- B_i (intralayer) in free-standing monolayer 1T-SnS2: HSE06 (remark: depends on the cell's size; not checked against measurements) binding energy of the free neutral atom to the sheet (positive if bound) 4.96 eV
- single Au adatom on Cu(100) with both in-plane lattice constants reduced by 3%: transition-state theory on RPBE with r2SCAN+rVV10's prefactor (remark: not checked against measurements) adatom hop rate per path along the easy diffusion direction at 25 °C 150000 s⁻¹, adatom hop rate per path along the easy diffusion direction at 100 °C 4.1e+06 s⁻¹, adatom hop rate per path along the easy diffusion direction at 250 °C 1.7e+08 s⁻¹, adatom hop rate per path along the easy diffusion direction at 400 °C 1.4e+09 s⁻¹
- InGaZnO4 in P2/m, tin-vacancy pair (Sn(Ga)–Vac(Ga)), ordered-cation model, N↑ − N↓ equivalent to 2 μB at q = 0 and 1 μB at q = -1: DD-r2SCAN (remark: one charge is never the lowest (negative U); the spin is unsure; such values missed their lab check) PL FWHM (0 K, electron capture, initial charge 0) 0.51 eV, full width at half maximum of the emission band at 0 K for hole capture at charge -1 0.39 eV
- BN in F-43m, Co on B's site, charge 0, spin 1, about Cs symmetry, nucleus: B with 4 N at 1.53 to 1.58 Å, 2.6 Å from the atom with the most spin, mean of 2 alike: r2SCAN on HSE06 geometries (remark: the sign means little, as η is near 1) nuclear quadrupole coupling constant of ¹¹B 0.22 MHz
- In in place of one Mo atom 2.3 Å below the Mo/Si-terminated tetragonal MoSi2(110) surface: RPBE on rescaled rev-vdW-DF2 geometries (remark: the same calculation in rev-vdW-DF2 missed its lab check on pure metals) substitution energy of In for Mo (In referenced to gas-phase InH3 minus 3/2 H2, Mo to solid Mo) 2.73 eV, solute segregation energy (zero at the corresponding site 4.6 Å deep, negative where this site is more stable) -0.68 eV
- reaction Ir(C2H4)2(acac)* → Ir(C2H4)2* + acac* on Ir(111) precovered with 2.5 acac per nm², 1.61 nm² cell, acac: acetylacetonate: rev-vdW-DF2 (remark: this method missed its lab check on clean surfaces' barriers; the barrier may be far too high, as the path may not begin at the reactant's lowest pose; it binds differently on the clean surface) change in transition-state energy from the clean surface, with both energies relative to the gas 2.60 eV
- RuAl in Pm-3m, random substitution of aluminum by zirconium, 6.1 defects per 100 lattice sites, i.e. 12% of the Al sublattice: PBEsol shortest Zr–Zr distance 3.08 angstrom, d_min(Zr–Al) 2.93 angstrom, d_min(Zr–Ru) 2.60 angstrom, shortest Al–Al distance 2.91 angstrom, d_min(Al–Ru) 2.51 angstrom, shortest Ru–Ru distance 2.85 angstrom
- ZrSSe (Se-Zr-S upward) stacked on GaSe in the AbbA BcA configuration, stacking written from the bottom layer up, anion sites capitalized, lattice mismatch fully accommodated by strain: HSE06-D3(BJ) on r2SCAN+rVV10 geometries (remark: not checked against measurements) electrostatic potential jump from the vacuum below to the vacuum above 4.0 mV
- dissociation of adsorbed HCOOH to adsorbed HCO and OH on the Mo(110) surface with (CH3)3CN preadsorbed at a coverage of 1.7 nm⁻², in-plane cell area 1.75 nm²: harmonic transition-state theory on rev-vdW-DF2 (remark: this method missed its lab check on clean surfaces' barriers) log10 k_fwd (s⁻¹) at 200 °C 10.8, log10 k_fwd (s⁻¹) at 300 °C 11.3, log10 k_fwd (s⁻¹) at 400 °C 11.6, log10 of the reverse rate constant in s⁻¹ at 300 °C, per site at unit coverages -3.0
- the gas-phase silylation Pt(CH3)2(cod) + Si2Cl6 → Pt(SiCl3)(CH3)(cod) + SiCl3CH3, cod: 1,5-cyclooctadiene: PBE0-D3(BJ)//ωB97X-D3(BJ) (remark: not checked against measurements; part of the path wasn't followed, so the barrier may be higher) singlet TS enthalpy at 298 K with respect to the isolated reactants (step 1 of 2) 117.1 kJ mol⁻¹
- a-InGaZnO (In:Ga:Zn = 2:3:1), O atom (bonded to 1 In, 1 Ga and 1 Zn; 3.62 Å from the defect) at an O vacancy holding two H (charge +2; as one H on metal and a hydroxyl; the missing O was bonded to 2 In and 1 Ga; nearest metals Ga at 1.8 Å, In at 2.1 Å, In at 2.5 Å, Ga at 2.9 Å and Zn at 3.1 Å): r²SCAN (remark: such values missed their lab check; a learned potential made the glass; the sign means little, as η is near 1) ¹⁷O C_Q -5.48 MHz, EFG asymmetry parameter η 0.99
- oxygen-vacancy–nitrogen complex near the interface of an amorphous Al2O3 film on amorphous InGaZnO4, within non-crystalline InGaZnO4, 1.6 Å from interface no. 2: r²SCAN (remark: one site in one model; the glass itself may hold the carrier; includes a wider rearrangement of the stack; an unsure charge correction; the same calculation in HSE06 missed its lab check) thermodynamic charge-state transition energy (+5/+4) measured from the valence band top of amorphous InGaZnO4 1.10 eV, thermodynamic charge-state transition energy (+4/-1) measured from the valence band top of amorphous InGaZnO4 1.19 eV
- interstitial O in amorphous In-Ga-Zn oxide (In:Ga:Zn = 5:1:6), Fermi level at the conduction band minimum, against ½O2: HSE06 (remark: a learned potential made the glass; not checked against measurements, and a related check on crystals missed) standard deviation of the defect formation energy across sites (q = -2) 0.30 eV
- Ta2N in P-31m, nitrogen-site cadmium, most stable of the symmetry-inequivalent sites: PBEsol on r2SCAN geometries (remark: not checked against measurements) dissolution energy of Cd with bulk Cd and N2 as reference states 10.47 eV
- amorphous Ga-Zn oxide (Ga:Zn = 1:2), O atom (bonded to 1 Ga and 2 Zn at 1.86 to 1.94 Å), defect-free, quenched sample 7: LAK on r2SCAN geometries (remark: such values missed their lab check; a learned potential made the glass) ¹⁷O C_Q 4.65 MHz
- N out-diffusion at the Al/Ni-terminated NiAl(110) surface, adsorbed nitrogen at 10.0 atoms per nm² (7 per cell), only the most loosely bound atom below the surface, moving from its most favorable site between 2.15 and 4.3 Å deep to the most favorable one at most 2.15 Å deep: BEEF-vdW + harmonic transition-state theory on rescaled rev-vdW-DF2 geometries and vibrations (remark: not checked against measurements; the layer reconstructs the surface, and other reconstructions may be lower) log₁₀ k (T = 200 °C, k in s⁻¹) 12.1, log₁₀ k (T = 300 °C, k in s⁻¹) 12.3, log₁₀ k (T = 400 °C, k in s⁻¹) 12.4
- the reactant complex of the gas-phase protolysis Ir(OH)3F3 + H2O → Ir(OH)4F2 + HF, quartet: PW6B95-D3(BJ)//ωB97X-D3(BJ) (remark: not checked against measurements; strong spin-orbit coupling is left out) 298 K enthalpy referenced to the isolated reactants -42.9 kJ mol⁻¹
- reaction HCN* → CH* + N* on Si-terminated NbSi2(10-12) precovered with 2.0 N per nm², in-plane cell area 1.53 nm²: harmonic transition-state theory on r2SCAN+rVV10//rev-vdW-DF2 (remark: the same calculation in rev-vdW-DF2 missed its lab check on clean surfaces' barriers; the surface itself rearranges; the search may have missed a lower arrangement of the layer; any barrier to entering the layer is left out) log10(sr) at 300 °C, with sr the reactive sticking coefficient without blocking by the layer 0.0
- gaseous NbOBr2, name: dibromooxoniobium: binary-encounter-Bethe (BEB) theory on G0W0 levels//ωB97X-D3(BJ) (remark: not checked against measurements) peak electron-impact TICS 14.2 Å², electron energy at the peak of the ionisation cross section 68 eV
- uncoated wurtzite-phase ZnO (10-10), ordered monolayer of the thiol C6H6S (R-SH → RS* + H*, R = phenyl, H* on a surface anion), coverage 2.39 molecules nm⁻², 2 per surface cell: rev-vdW-DF2 (remark: this kind of calculation missed its lab check; such changes were mostly too negative) surface-dipole contribution to the work function change on coating (vacuum-level step, no band bending) -0.43 eV
- IrO2 in P4_2/mnm, He bound to the O vacancy, He at O vacancy, 5 O and 2 Ir neighbours, vacancy formation included, He gas and elemental O references: r2SCAN+rVV10 on rescaled r2SCAN geometries (remark: not checked against measurements) solution energy E_sol excluding zero-point energy 5.57 eV, heat of solution with the ZPE correction calculated in r2SCAN 5.67 eV
- gas-phase dissociation PdCpF → PdF + Cp: CCSD(T)//ωB97X-D3(BJ) (remark: not checked against measurements; a ground state's spin is unsure) bond strength (BDE, 0 K) 2.45 eV
- formation of [Au(C2O4)2]⁻ from [Au(C2O4)(H2O)2]⁺ and C2O4²⁻ in aqueous solution with release of 2 H2O, ligand, in any protonation state: oxalate: r2SCAN-D4/SMD//B3LYP-D4 with no outer waters (remark: the same calculation in ωB97M-V/SMD missed its lab check; the method's mean absolute error on like measurements is 10.1 log units) log K for binding at 25 °C 30.3
- short-circuited TiN(111)/ZrO2(001)/TiN(111) capacitor with a polar Pca2_1 film and Ti-terminated electrodes, 8 cation planes thick, rock-salt TiN strained to fit the film, abrupt single-domain model, polarization counted from cubic fluorite, with 1/2 O removed and 1/2 N added for each outermost cation at its top interface, at the bottom electrode: TASK on r2SCAN+rVV10 geometries (remark: the same calculation in r2SCAN+rVV10 missed its lab check; a band edge is near the Fermi level in r2SCAN+rVV10, so carriers may spill into the film; electrons in the film probably pin an interface's barrier; includes any change in the interface's bonding) ΔΦB for electrons (P away from electrode − P toward electrode) 0.82 eV